Task: estimate the DFT-PBEsol result for TaWCN (Pmm2).
Answer: DOS within ~0.2 eV of EF 0.124 states/eV per atom

Task: estimate the PW91 result for NaCa2Nb3O10 (P4/mmm) (remark: doubtful).
Answer: hole conductivity effective mass (directional harmonic mean) 2.401 m_e